r2SCAN+rVV10 run on adsorbate-free Cu (111) facet, surface Cu atom (bonded to 9 Cu, and to N of the adsorbate; level with the adsorbate-free surface's top heavy atom; one of 3 alike) beside reacted NF3 (split into FN (on Cu) and 2 × F (on Cu)), at a coverage of 1.14/nm² (remark: other products may be lower) finished: shortest Cu–Cu bond length = 2.47 Å, Cu-Cu bond length (max) = 2.66 Å, Cu–N(ads) bond length = 1.89 Å
optB88-vdW//rev-vdW-DF2 run on atomic H adsorbed on Mo(110) precovered with 3.6 Br per nm², 1.12 nm² cell (remark: the same calculation in rev-vdW-DF2 missed its lab check on clean surfaces) finished: E_f [reference species: H2(g)] = -0.64 eV, ΔΔE_ads vs. clean surface (positive = weaker binding) = 0.03 eV
r2SCAN+rVV10 run on (100) HfF4, reaction Hf(C2H5)* + F* + Zn(C2H5)2(g) → Hf(C2H5)2* + ZnF(C2H5)(g) at a top Hf atom (originally bonded to 6 F), 1.52 nm² supercell (remark: not checked against measurements) finished: reaction energy ΔE for taking up the ligand = 1.59 eV
PBEsol ΔSCF on r2SCAN+rVV10 geometries run on bare W(110), N atom (bonded to 4 W of the surface) of reacted NO (split into N (on W) and O (on W)), coverage 0.88 per nm² (remark: its lab check passed, but had no case like this; other products may be lower) finished: N 1s BE (vs. EF, one-point calibration to experiment) = 396.95 eV